Calculated properties

Formula	Case	Method	Remark	Result
amorphous phase of InGaZnO4 (3 K/ps quench)	O atom (bonded to 1 In, 1 Ga and 1 Zn; 3.40 Å from the defect) at an O vacancy (charge 0; the missing O was bonded to 1 Ga and 2 Zn; nearest metals Ga at 1.4 Å, Zn at 1.8 Å, Zn at 1.9 Å, Ga at 2.9 Å and Ga at 3.0 Å)	DFT (r2SCAN)	not checked against measurements; a learned potential made the glass; with the core hole its sign may differ	O 1s binding energy shift without final-state effects, relative to the O average in the defect-free film -0.59 eV; initial-state O 1s core-level binding energy shift relative to the same atom in the defect-free structure -0.16 eV
hydrogenated amorphous silicon carbonitride (SiCN:H) with 39% H (modelled as Si36N22C28H54)	reaction Si-N + H2O → Si-OH + H-N of one molecule with one Si-N bond, at one 1.72 Å bond picked as typical, with the attacked Si bonded to 4 N, and the leaving N to 3 Si at angles of 120° and 127° to the bond	rev-vdW-DF2 on r2SCAN+rVV10 geometries	barely checked against measurements; the glass is a bond-switching model; other bonds change too; probably about 0.2 eV too low, to judge by coupled cluster on molecules; the attacked bond doesn't fully break	E(TS) − E(free molecule) − E(empty glass) 1.46 eV; energy barrier relative to the most stable pre-reaction complex at the bond 1.79 eV